Sr2SnB6S12 (space group Cc) / DFT (r2SCAN) / enthalpy of formation: -0.87 eV per atom
Zr2NiSb3 (space group P-4m2) / a learned potential, on a structure that the potential relaxed and DFT didn't / volume of the MLFF-optimized structure without DFT optimization: 21.20 Å³ per atom / formation energy from a machine-learning potential on its own relaxed structure without DFT relaxation: -0.580 eV per atom / machine-learned force field energy above the hull of competing phases (MLFF-optimised geometry, not optimised by DFT): 163 meV per atom
RaZr4S8 (space group R3m) / DFT (r2SCAN) / spin polarization of the current (negative for minority spin): 0.0 % / smallest principal value of the plasma frequency tensor: 0.28 eV / largest principal plasma frequency: 3.24 eV / electron mean free path–resistivity product λρ_0: 31.5 10⁻¹⁶ Ω m² / resistivity times electron mean free path along the axis where the product is smallest: 21.1 10⁻¹⁶ Ω m² / vF (rms): 4.33 10⁵ m/s
LaBrCl (space group P4/nmm) / r2SCAN+rVV10 / total magnetic moment per atom: 0.00 μ_B/atom
Ti2Se2S (space group Immm) / DFT (r2SCAN) / ρ: 4.91 g cm⁻³ / atomisation energy per atom: 4.85 eV per atom / total DOS at the Fermi energy: 0.618 per eV per atom
FeIr3 (space group Pm-3m) / DFT (r2SCAN) / ρ: 19.05 g cm⁻³ / formation energy with respect to competing phases: 31 meV per atom / atomisation energy per atom: 6.59 eV per atom / total DOS at the Fermi energy: 0.93 per eV per atom; vs observed: density = 19.3 g/cm³ (chengdeite, X-ray density)
CeMg2Si2-type BaPd2As2 / phonons alone in r2SCAN, at 300 K / electronic mean free path ℓ at T = 300 K calculated with r²SCAN: 9.1 nm
Cs2AgSbCl6 double perovskite, gap: HSE06, wavelength: 589, thickness: 500 / r2SCAN+rVV10 / calculated Kane energy EP of the lowest direct interband transition: 2.27 eV
Y3Pt4 (space group R-3) / DFT (r2SCAN) / total magnetic moment per atom: 0.00 μ_B/atom
KAg2P (space group P4/nmm) / r2SCAN+rVV10 / calculated VBM–CBM gap: 0.89 eV
Na6Ga19N18 (space group P3m1) / DFT (r2SCAN) / atomic volume: 13.9 Å³ per atom
Ga4SnS4 (space group Pa-3) / r2SCAN+rVV10 / total magnetic moment per atom: 0.00 μ_B/atom
CsIr2Bi2 (space group I4/mmm), wavelength: 633, thickness: 10 / r2SCAN, for the best-conducting or the mean polarisation / energy ħω_pl of the lowest plasma resonance (highest-conductivity or mean polarisation): 0.76 eV
RbAlAs2 (space group P42/mnm) / r2SCAN+rVV10 / ρ: 3.95 g cm⁻³ / formation energy with respect to competing phases: 12 meV per atom / atomisation energy per atom: 3.28 eV per atom
Ca3SbAs (space group R-3) / r2SCAN with independent particles and r2SCAN's gap / high-frequency dielectric constant ε∞ in the independent-particle approximation: 7.57 / variation of the optical absorption onset with polarisation: 0.28 eV
LiYSi (space group P-62m) / DFT (r2SCAN) / ρ: 3.40 g cm⁻³ / atomisation energy per atom: 4.12 eV per atom / total DOS at the Fermi energy: 0.056 per eV per atom
Na2PdP2O7 (space group Imm2) / G0W0 with the Bethe-Salpeter equation (from r2SCAN) / G0W0-BSE energy of the first direct exciton: 2.27 eV / lowest singlet exciton binding energy based on G0W0 quasiparticle energies: 2.61 eV
CaCuBO3 (space group P21/m) / r2SCAN+rVV10 with independent particles and HSE06's gap / high-frequency dielectric constant ε∞ in the independent-particle approximation: 3.80 / Abbe's number: 14.8 / variation of the optical absorption onset with polarisation: 1.15 eV / maximum theoretical power conversion efficiency (PCE) of a solar absorber layer 500 nm thick: 1.7 % / absorption coefficient at 589 nm: 0.00 per μm
LuAl(BO3)2 (space group R-3) / PBE0 / calculated smallest direct gap: 8.64 eV / ρ: 5.58 g cm⁻³
GaSiO2(PO4) (space group P1) / DFT (r2SCAN) / enthalpy of formation: -2.49 eV per atom
Ca4NiO6 (space group R-3c) / DFT (r2SCAN) / total magnetic moment per atom: 0.00 μ_B/atom
chalcopyrite CdSnP2 (space group I-42d) / r2SCAN+rVV10 / calculated Kane energy EP of the lowest direct interband transition: 3.89 eV / calculated absorption onset relative to the band gap: 0.16 eV
RbTl4Br5 (space group P4/mmm) / r2SCAN+rVV10 / electron density-of-states effective mass: 0.32 m_e / smallest principal value of the conduction-band effective mass tensor: 0.28 m_e / electron effective mass in the heaviest direction: 0.47 m_e / energy separation to the next conduction band at the CBM: 1.14 eV / hole DOS mass: 1.57 m_e / smallest principal effective mass of holes: 0.78 m_e
Li2AgSb (space group F-43m) / DFT (r2SCAN) / largest principal effective mass of holes: 0.21 m_e / vertical energy spacing from the valence band edge to the next band below: 0.00 eV / closest approach in energy of the next band to the lowest conduction band in the vicinity of the CBM: 1.61 eV / minimum VB1–VB2 splitting over states near the VBM: 0.00 eV / energy of the lowest opposite-spin conduction state above the conduction band minimum: 0.00 eV / splitting between the spin-up and spin-down valence band maxima: 0.00 eV